At the r²SCAN level, interstitial Ni at the threading screw (c-type) dislocation in AlN (space group P63mc) (Burgers vector [0001], line along [0001], lowest core structure found, one defect per 10.0 Å of line) (remark: not checked against measurements) shows a core-site defect level (+1/0) above bulk E_v of 1.75 eV, a core-site defect level (0/-2) above bulk E_v of 3.16 eV, an ε(+2/+1) − E_VBM in the bulk of 1.43 eV, an ε(+1/0) − E_VBM in the bulk of 2.13 eV and an ε(0/-2) − E_VBM in the bulk of 4.86 eV.

At the r²SCAN level, Si-site Mg at the C core of the vacancy-type Frank partial dislocation in silicon carbide (SiC) (space group P6_3mc) (polytype 4H, Burgers vector b = 1/4[0001], line sense ⟨11-20⟩, fault lying in (0001), best core structure located, defects 12.3 Å apart along the core) (remark: not checked against measurements) shows a core-site defect level (+1/0) above bulk E_v of 0.92 eV, a core-site defect level (0/-1) above bulk E_v of 1.16 eV, an ε(+1/0) − E_VBM in the bulk of 0.06 eV, an ε(0/-1) − E_VBM in the bulk of 0.43 eV and an ε(-1/-2) − E_VBM in the bulk of 0.89 eV.

According to r²SCAN, Ga_P substitutional defect at a 90° Shockley partial with P core in indium phosphide (InP) (space group F-43m) (Burgers vector 1/6⟨112⟩, line along ⟨110⟩, glide plane (111), core structure: glide set, with the double-period reconstruction, one defect per 16.7 Å of line) (remark: not checked against measurements) has a core-site defect level (-1/-2) above bulk E_v of 0.73 eV, an ε(+1/0) − E_VBM in the bulk of 0.26 eV, an ε(0/-1) − E_VBM in the bulk of 0.54 eV and an ε(-1/-2) − E_VBM in the bulk of 0.87 eV.

According to r²SCAN, Cd_Si at a Lomer edge dislocation in silicon (Si) (space group Fd-3m) (Burgers vector 1/2⟨110⟩, line along ⟨110⟩, glide plane (001), core structure: 5/7 ring, one defect per 15.4 Å of line) (remark: not checked against measurements; the crystal between the cell's cores is strongly sheared) has a core-site defect level (-1/-2) above bulk E_v of 0.49 eV, an ε(+1/0) − E_VBM in the bulk of 0.07 eV, an ε(0/-1) − E_VBM in the bulk of 0.30 eV and an ε(-1/-2) − E_VBM in the bulk of 0.63 eV.